DFT-r2SCAN predicts that Mn2Fe4Ga2C (P4/mmm) has a maximum on-site magnetic moment of 2.96 μB, a magnetization of 1.77 T, a magnitude of the spin polarisation of the Fermi-level density of states of 27 % and a ferromagnetic stabilization energy relative to the lowest competing magnetic order of 24 meV per magnetic atom.

r2SCAN+U predicts that Li2Ni2GaAlO6 (C2) has a maximum on-site magnetic moment of 1.68 μB, a magnetization of 0.00 T and a ferromagnetic stabilization energy relative to the lowest competing magnetic order of -42 meV per magnetic atom.

DFT-r2SCAN gives rutile MnF2 (P42/mnm) a maximum on-site magnetic moment of 4.22 μB, a magnetization of 0.00 T and a ferromagnetic stabilization energy relative to the lowest competing magnetic order of -32 meV per magnetic atom. In experiments on it, the ordered moment is 5 μB (rutile, for Mn).

DFT-r2SCAN gives Ba2Sr3Bi3 (P63/mcm) (remark: the magnetic order is undecided) a maximum on-site magnetic moment of 0.05 μB, a magnetization of 0.03 T and a magnitude of the spin polarisation of the Fermi-level density of states of 5 %.

DFT-r2SCAN predicts that FeIr (Pm-3m) has a maximum on-site magnetic moment of 3.35 μB, a magnetization of 0.00 T, a magnitude of the spin polarisation of the Fermi-level density of states of 0.00 % and a ferromagnetic stabilization energy relative to the lowest competing magnetic order of -138 meV per magnetic atom.

r2SCAN+rVV10 predicts that Gd3InO6 (Ia-3) has a maximum on-site magnetic moment of 6.84 μB, a magnetization of 0.00 T and a ferromagnetic stabilization energy relative to the lowest competing magnetic order of -5 meV per magnetic atom.

DFT-r2SCAN gives MnAl3 (I4/mmm) a maximum on-site magnetic moment of 2.90 μB, a magnetization of 0.00 T, a magnitude of the spin polarisation of the Fermi-level density of states of 0.00 % and a ferromagnetic stabilization energy relative to the lowest competing magnetic order of -39 meV per magnetic atom.

DFT-r2SCAN predicts that Gd2Cu2As3O (P4/nmm) (remark: the magnetic order is undecided) has a maximum on-site magnetic moment of 7.04 μB, a magnetization of 0.00 T, a magnitude of the spin polarisation of the Fermi-level density of states of 0.00 % and a ferromagnetic stabilization energy relative to the lowest competing magnetic order of -4 meV per magnetic atom.

r2SCAN+rVV10 predicts that Y3NiSn2 (Pnma) (remark: the magnetic order is undecided) has a maximum on-site magnetic moment of 0.09 μB, a magnetization of 0.06 T and a magnitude of the spin polarisation of the Fermi-level density of states of 4 %.

DFT-r2SCAN gives Dy2Fe14Al3 (R-3m) (remark: 4f moments left out) a maximum on-site magnetic moment of 2.80 μB, a magnetization of 1.48 T, a magnitude of the spin polarisation of the Fermi-level density of states of 58 % and a ferromagnetic stabilization energy relative to the lowest competing magnetic order of 38 meV per magnetic atom.

r2SCAN+U predicts that CsNiFeF6 (Imma) has a maximum on-site magnetic moment of 4.07 μB, a magnetization of 0.25 T and a ferromagnetic stabilization energy relative to the lowest competing magnetic order of -43 meV per magnetic atom.

DFT-r2SCAN predicts that CoPd2F9 (P321) has a maximum on-site magnetic moment of 2.86 μB, a magnetization of 0.15 T, a magnitude of the spin polarisation of the Fermi-level density of states of 100 % and a ferromagnetic stabilization energy relative to the lowest competing magnetic order of 17 meV per magnetic atom.

r2SCAN+U predicts that AgFeV2O7 (P-1) has a maximum on-site magnetic moment of 3.98 μB, a magnetization of 0.00 T and a ferromagnetic stabilization energy relative to the lowest competing magnetic order of -4 meV per magnetic atom.

DFT-r2SCAN predicts that W3Mn2 (P4/mmm) has a maximum on-site magnetic moment of 2.46 μB, a magnetization of 0.47 T, a magnitude of the spin polarisation of the Fermi-level density of states of 59 % and a ferromagnetic stabilization energy relative to the lowest competing magnetic order of 25 meV per magnetic atom.

DFT-r2SCAN gives GdAuTe2 (C2/m) a maximum on-site magnetic moment of 7.03 μB, a magnetization of 0.00 T and a ferromagnetic stabilization energy relative to the lowest competing magnetic order of -2 meV per magnetic atom.

DFT-r2SCAN gives Ti5In2Sb (I4/mcm) a maximum on-site magnetic moment of 0.86 μB, a magnetization of 0.00 T and a magnitude of the spin polarisation of the Fermi-level density of states of 0.00 %.

DFT-r2SCAN gives CsCl-type HfCo a maximum on-site magnetic moment of 1.44 μB, a magnetization of 0.35 T, a magnitude of the spin polarisation of the Fermi-level density of states of 63 % and a ferromagnetic stabilization energy relative to the lowest competing magnetic order of 34 meV per magnetic atom.

DFT-r2SCAN gives Gd2In5 (Cmmm) a maximum on-site magnetic moment of 7.26 μB, a magnetization of 0.00 T, a magnitude of the spin polarisation of the Fermi-level density of states of 0.00 % and a ferromagnetic stabilization energy relative to the lowest competing magnetic order of -23 meV per magnetic atom.

DFT-r2SCAN predicts that Ca2Rh3Au (R-3m) has a maximum on-site magnetic moment of 0.28 μB, a magnetization of 0.00 T, a magnitude of the spin polarisation of the Fermi-level density of states of 0.00 % and a ferromagnetic stabilization energy relative to the lowest competing magnetic order of -4 meV per magnetic atom.

DFT-r2SCAN gives La5CuBi3 (P63/mcm) (remark: the magnetic order is undecided) a maximum on-site magnetic moment of 0.35 μB, a magnetization of 0.11 T and a magnitude of the spin polarisation of the Fermi-level density of states of 5 %.

r2SCAN+U+rVV10 gives CrTaO5 (P4/n) a maximum on-site magnetic moment of 0.87 μB, a magnetization of 0.13 T, a magnitude of the spin polarisation of the Fermi-level density of states of 100 % and a ferromagnetic stabilization energy relative to the lowest competing magnetic order of 21 meV per magnetic atom.

DFT-r2SCAN gives Sc2NiS (R-3m) a maximum on-site magnetic moment of 0.15 μB, a magnetization of 0.00 T, a magnitude of the spin polarisation of the Fermi-level density of states of 0.00 % and a ferromagnetic stabilization energy relative to the lowest competing magnetic order of -5 meV per magnetic atom.

r2SCAN+U predicts that Rb17Fe5O16 (Cm) (remark: the magnetic order is undecided) has a maximum on-site magnetic moment of 3.70 μB, a magnetization of 0.07 T and a ferromagnetic stabilization energy relative to the lowest competing magnetic order of -109 meV per magnetic atom.

DFT-r2SCAN gives AgReF6 (R-3) (remark: the magnetic order is undecided) a maximum on-site magnetic moment of 0.91 μB, a magnetization of 0.19 T and a ferromagnetic stabilization energy relative to the lowest competing magnetic order of 1 meV per magnetic atom.